With ωB97X-D3(BJ), we obtain for the transition state of the gas-phase protolysis Sc(Me-amd)Cp2 + HCl → Sc(Me-amd)CpCl + CpH (singlet path; Me-amd: N,N'-dimethylacetamidinate) a magnitude of the imaginary frequency of 944 cm-1 and a total Hirshfeld charge on the first reactant's atoms of 0.10 e.

Calculations on the transition state for the oxidative addition reaction MoI4 + CH3OH → MoH(CH3O)I4 in the gas phase (on the S = 0 spin surface) with ωB97X-D3(BJ) (remark: spin-contaminated) yield a magnitude of the imaginary frequency of 838 cm-1, a total Hirshfeld charge on the first reactant's atoms of 0.07 e and a magnitude of the net spin population on the first reactant's atoms of 0.33.

With ωB97X-D3(BJ), we obtain for the transition state of the gas-phase ligand exchange WH2Cp2 + SiH2I2 → WHCp2I + SiH3I (on the S = 0 spin surface) a magnitude of the imaginary frequency of 242 cm-1, a W-Si distance (additional bond between the two reactants) of 3.54 Å, a W-Si Mayer bond order (additional bond between the two reactants) of 0.15 and a total Hirshfeld charge on the first reactant's atoms of 0.51 e.

Calculations on the transition state of the gas-phase ligand exchange Ru(CH2CHCH2)2(cod) + AlCl3 → Ru(CH2CHCH2)(cod)Cl + Al(CH2CHCH2)Cl2 (singlet path, step 1 of 2; cod: 1,5-cyclooctadiene) with ωB97X-D3(BJ) yield a magnitude of the imaginary frequency of 86 cm-1 and a total Hirshfeld charge on the first reactant's atoms of 0.42 e.

Calculations on TS3 for Ga–P cleavage by H3PO4 in the GaP cluster model GaCl2(H2O)-PH2 in aqueous solution (3 further explicit waters, etchant at 1 mol/L, a path on which the metal first binds the new group; at this point: Ga-P breaks) with B3LYP-D4/C-PCM yield a magnitude of the imaginary frequency of 67 cm-1.

Calculations on the transition state of the gas-phase protolysis Rh(MeCp)(chd) + HCOOH → Rh(HCOO)(chd) + MeCpH (singlet path; MeCpH: 1-methylcyclopentadiene, chd: 1,3-cyclohexadiene) with ωB97X-D3(BJ) yield a magnitude of the imaginary frequency of 1526 cm-1 and a total Hirshfeld charge on the first reactant's atoms of 0.14 e.

With ωB97X-D3(BJ), we obtain for the transition state for the oxidative addition reaction Pt(CH2CHCH2)2 + SiH4 → PtH(CH2CHCH2)2(SiH3) in the gas phase (on the S = 0 spin surface) a magnitude of the imaginary frequency of 93 cm-1 and a total Hirshfeld charge on the first reactant's atoms of 0.05 e.

With ωB97X-D3(BJ), we obtain for the activated complex in the gas-phase protolytic reaction between SiCl(OH)3 and H2O that yields Si(OH)4 and HCl (on the S = 0 spin surface) a magnitude of the imaginary frequency of 101 cm-1 and a total Hirshfeld charge on the first reactant's atoms of -0.31 e.

With ωB97X-D3(BJ), we obtain for the transition state for the gas-phase ligand-exchange reaction SiH2(OCH3)2 + AlH3 → SiH3OCH3 + AlH2(CH3O) (on the S = 0 spin surface) a magnitude of the imaginary frequency of 59 cm-1, a Si-Al distance (additional bond between the two reactants) of 2.75 Å, a Si-Al Mayer bond order (additional bond between the two reactants) of 0.19 and a total Hirshfeld charge on the first reactant's atoms of -0.01 e.

Calculations on the activated complex in the gas-phase protolytic reaction between SiF3CH3 and HF that yields SiF4 and CH4 (on the S = 0 spin surface) with ωB97X-D3(BJ) yield a magnitude of the imaginary frequency of 966 cm-1, a Si-H distance (additional bond between the two reactants) of 1.79 Å, a Si-H Mayer bond order (additional bond between the two reactants) of 0.15 and a total Hirshfeld charge on the first reactant's atoms of 0.03 e.

With ωB97X-D3(BJ), we obtain for the transition state of the gas-phase protolysis Mo(CH2CHCH2)Cp(CO)2 + HBr → MoCpBr(CO)2 + CH3CHCH2 (on the S = 0 spin surface) a magnitude of the imaginary frequency of 957 cm-1, a Mo-H distance (additional bond between the two reactants) of 2.20 Å, a Mo-H Mayer bond order (additional bond between the two reactants) of 0.17 and a total Hirshfeld charge on the first reactant's atoms of 0.41 e.

Calculations on the transition state of the gas-phase ligand exchange Rh(acac)(cod) + BCl3 → Rh(cod)Cl + BCl2OC(CH3)(CHC(CH3)(O)) (singlet path, step 2 of 2; acac: acetylacetonate, cod: 1,5-cyclooctadiene) with ωB97X-D3(BJ) yield a magnitude of the imaginary frequency of 77 cm-1 and a total Hirshfeld charge on the first reactant's atoms of 0.30 e.

Calculations on the transition state of the gas-phase abstraction Al(CH3CH(CH3)O)(CH3)2 + Cl → Al(CH3CH(CH3)O)(CH2)(CH3) + HCl (via the spin-doublet route) with ωB97X-D3(BJ) yield a magnitude of the imaginary frequency of 215 cm-1, a Al-Cl distance (additional bond between the two reactants) of 2.68 Å, a Al-Cl Mayer bond order (additional bond between the two reactants) of 0.32, a total Hirshfeld charge on the first reactant's atoms of 0.06 e and a net spin population on the first reactant's atoms of 0.86.

Calculations on the transition state of the gas-phase ligand exchange RuF5 + Al(C2H5)3 → Ru(C2H5)F4 + Al(C2H5)2F (quartet path) with ωB97X-D3(BJ) (remark: spin-contaminated) yield a magnitude of the imaginary frequency of 104 cm-1, a total Hirshfeld charge on the first reactant's atoms of -0.30 e and a net spin population on the first reactant's atoms of 3.97.

Calculations on the transition state of the gas-phase oxidative addition CuCp + SiH2Cl2 → CuH(SiHCl2)Cp (via the spin-triplet route) with ωB97X-D3(BJ) yield a magnitude of the imaginary frequency of 106 cm-1, a total Hirshfeld charge on the first reactant's atoms of 0.39 e and a net spin population on the first reactant's atoms of 1.34.

With ωB97X-D3(BJ), we obtain for the activated complex in the gas-phase protolytic reaction between BI(CH3)2 and HI that yields BI2CH3 and CH4 (on the S = 0 spin surface) a magnitude of the imaginary frequency of 899 cm-1, a B-H distance (additional bond between the two reactants) of 1.42 Å, a B-H Mayer bond order (additional bond between the two reactants) of 0.25 and a total Hirshfeld charge on the first reactant's atoms of -0.04 e.

Calculations on the first transition state in the aqueous cleavage of the Ga-N bond of Ga(OH)2(H2O)-NHGa(OH)2(H2O) (a cluster model of GaN) by HF with H3O⁺ (3 further explicit waters, etchant at 1 mol/L, its parts already together, a path on which the metal first binds the new group; at this point: Ga-F forms) with B3LYP-D4/C-PCM yield a magnitude of the imaginary frequency of 101 cm-1.

With ωB97X-D3(BJ), we obtain for the transition state for the gas-phase ligand-exchange reaction AlH(CH3)2 + TiCl4 → AlH(CH3)Cl + Ti(CH3)Cl3 (on the S = 0 spin surface) a magnitude of the imaginary frequency of 34 cm-1 and a total Hirshfeld charge on the first reactant's atoms of 0.14 e.

With ωB97X-D3(BJ), we obtain for the gas-phase silyl-transfer TS leading from the reactants Pt(CH3)2(CO)2 and Si2H6 to the products Pt(SiH3)(CH3)(CO)2 and SiH3CH3 (step 1 of 2 on the singlet surface) a magnitude of the imaginary frequency of 216 cm-1, a Pt-Si distance (additional bond between the two reactants) of 2.71 Å, a Pt-Si Mayer bond order (additional bond between the two reactants) of 0.24 and a total Hirshfeld charge on the first reactant's atoms of 0.14 e.

With ωB97X-V, we obtain for the activated complex in the gas-phase protolytic reaction between RuF5 and H2O2 that yields Ru(OOH)F4 and HF (multiplicity 4) a magnitude of the imaginary frequency of 173 cm-1, a total Hirshfeld charge on the first reactant's atoms of -0.25 e and a net spin population on the first reactant's atoms of 2.01.

With ωB97X-D3(BJ), we obtain for the transition state of the gas-phase silylation Ni(dmap)2 + Si2H6 → Ni(SiH3)(dmap) + SiH3OCH(CH2N(CH3)2)(CH3) (singlet path; dmap: 1-dimethylamino-2-propoxide) (remark: spin-contaminated) a magnitude of the imaginary frequency of 112 cm-1, a Ni-Si distance (additional bond between the two reactants) of 2.64 Å, a Ni-Si Mayer bond order (additional bond between the two reactants) of 0.22, a total Hirshfeld charge on the first reactant's atoms of 0.25 e and a magnitude of the net spin population on the first reactant's atoms of 0.11.

Calculations on the transition state in the aqueous cleavage of the Sn-N bond of Sn(OH)3-NHSn(OH)3 (a cluster model of the oxidised surface of a nitride of Sn) by OH⁻ (3 further explicit waters, etchant at 1 mol/L, hydrolysis; at this point: Sn-N breaks) with B3LYP-D4/C-PCM yield a magnitude of the imaginary frequency of 103 cm-1.

With ωB97X-D3(BJ), we obtain for the transition state of the gas-phase oxidative addition RhCl3 + Si2H6 → Rh(SiH3)2Cl3 (triplet path, step 2 of 2) a magnitude of the imaginary frequency of 347 cm-1, a Rh-H distance (additional bond between the two reactants) of 2.02 Å, a Rh-H Mayer bond order (additional bond between the two reactants) of 0.22, a total Hirshfeld charge on the first reactant's atoms of -0.21 e and a net spin population on the first reactant's atoms of 1.70.

Calculations on the first transition state in the aqueous cleavage of the Sn-O bond of Sn(OH)3-OSn(OH)2CH3 (a cluster model of a tin-oxo resist) by H3PO4 (3 further explicit waters, etchant at 1 mol/L, a path on which the metal first binds the new group; at this point: Sn-O forms) with B3LYP-D4/C-PCM yield a magnitude of the imaginary frequency of 65 cm-1.

Calculations on the transition state of the gas-phase oxidative addition WCp2 + GeH4 → WH(GeH3)Cp2 (singlet path) with ωB97X-D3(BJ) (remark: spin-contaminated) yield a magnitude of the imaginary frequency of 202 cm-1, a total Hirshfeld charge on the first reactant's atoms of 0.01 e and a magnitude of the net spin population on the first reactant's atoms of 0.09.

Calculations on the transition state of the gas-phase ligand exchange NbH2Cl3 + SiH4 → NbH3Cl2 + SiH3Cl (singlet path) with ωB97X-D3(BJ) yield a magnitude of the imaginary frequency of 247 cm-1, a Nb-Si distance (additional bond between the two reactants) of 3.15 Å, a Nb-Si Mayer bond order (additional bond between the two reactants) of 0.27 and a total Hirshfeld charge on the first reactant's atoms of 0.02 e.

Calculations on the activated complex in the gas-phase protolytic reaction between Ga(C2H5)I2 and HI that yields GaI3 and C2H6 (on the S = 0 spin surface) with ωB97X-D3(BJ) yield a magnitude of the imaginary frequency of 1050 cm-1, a Ga-H distance (additional bond between the two reactants) of 1.88 Å, a Ga-H Mayer bond order (additional bond between the two reactants) of 0.13 and a total Hirshfeld charge on the first reactant's atoms of -0.03 e.

Calculations on the activated complex in the gas-phase protolytic reaction between SiH2I2 and HBr that yields SiHBrI2 and H2 (on the S = 0 spin surface) with ωB97X-D3(BJ) yield a magnitude of the imaginary frequency of 804 cm-1, a Si-H distance (additional bond between the two reactants) of 1.80 Å, a Si-H Mayer bond order (additional bond between the two reactants) of 0.23 and a total Hirshfeld charge on the first reactant's atoms of 0.15 e.

Calculations on the transition state of the gas-phase reaction Ru(dmpd)2 + Si(NH2)4 → Ru(dmpd)(NH2) + Si(NH2)3(CH(C(CH2)(CH3))2) (singlet path; second reactant: a molecular model of an amino group; surface modeled: silicon nitride; dmpd: 2,4-dimethylpentadienyl) with ωB97X-D3(BJ) (remark: another of the model's groups binds in the highest saddle, which may lie too low) yield a magnitude of the imaginary frequency of 212 cm-1, a Ru-Si distance (additional bond between the two reactants) of 2.75 Å, a Ru-Si Mayer bond order (additional bond between the two reactants) of 0.14, a Ru-N distance (additional bond between the two reactants) of 2.17 Å, a Ru-N Mayer bond order (additional bond between the two reactants) of 0.40 and a total Hirshfeld charge on the first reactant's atoms of -0.11 e.

Calculations on the transition state of the gas-phase abstraction Ti(CH3)Cl3 + SiCl3 → Ti(CH3)Cl2 + SiCl4 (doublet path) with ωB97X-D3(BJ) yield a magnitude of the imaginary frequency of 99 cm-1, a Ti-Si distance (additional bond between the two reactants) of 2.72 Å, a Ti-Si Mayer bond order (additional bond between the two reactants) of 0.46, a total Hirshfeld charge on the first reactant's atoms of -0.04 e and a net spin population on the first reactant's atoms of 0.57.

Calculations on the transition state of the gas-phase protolysis RuHF4 + H2 → RuH2F3 + HF (doublet path) with ωB97X-D3(BJ) (remark: spin-contaminated) yield a magnitude of the imaginary frequency of 1412 cm-1, a Ru-H distance (additional bond between the two reactants) of 1.87 Å, a Ru-H Mayer bond order (additional bond between the two reactants) of 0.23, a total Hirshfeld charge on the first reactant's atoms of -0.12 e and a net spin population on the first reactant's atoms of 0.96.